First-principles data

Compound, Symmetry, Theory, Re εr at 633 nm wavelength, Imaginary part of the dielectric constant at a wavelength of 633 nm
orthorhombic Pt2PdMg8, Immm, r2SCAN, -13, 8.2
tetragonal Rh2SrBaN2, P-4m2, r2SCAN, -0.34, 4.3